First-principles data

Crystal, Theory, Remark, Result
amorphous Zr37Al34Ta29 oxide, r²SCAN+rVV10, a learned potential made the glass, ρ 5.74 g/cm³
amorphous Ge25Ga19Se46Te10, r²SCAN+rVV10, a learned potential made the glass, ρ 4.871 g/cm³; elastic modulus 30.845 GPa; average coordination number 3.073; bond length averaged over all bonds 2.523 Å; ΔE_form -0.310 eV atom⁻¹